compound; symmetry; case; method; remark; result
WMoO6; Pm; neutral Mo vacancy, 32-atom cell, from the pure elements; GGA-PBE; doubtful: it includes the strain energy of another functional's geometry; formation energy 10.17 eV
ordered Hf0.5Zr0.5Se2; C2/m; isolated sheet, 1 monolayer; LDA; -; ionization energy 5.69 eV
GeO16Si4Sn2Zr; Fmmm; -; GGA-PBEsol; -; formation energy -2.28 eV per atom
CuTi; P4/mmm; (110) face, film 7.4 angstroms in thickness; LDA; -; work function 4.11 eV